DFT (r2SCAN) gives LiYZn17 [R3m] an average energy of a set of vacancies of 0.68 eV.